First-principles data

monoclinic HfO2 (#14), Cu_{Hf} defect, net spin 1 μB at charge 0 and 2 μB at charge -1, in a metastable form at charge -1 by HISS (remark: the same atoms are lower as another defect; such values missed their lab check) → full width at half maximum of the emission band at 0 K for electron capture at charge 0 0.61 eV
beta-Si3N4 (#176), Rh_{i} defect, net spin 2 μB at charge +1 and 1 μB at charge 0 by DD-r²SCAN (remark: such values missed their lab check) → full width at half maximum of the emission band at 0 K for electron capture at charge +1 0.44 eV, free-to-bound emission linewidth at 0 K (hole capture in charge state 0) 0.53 eV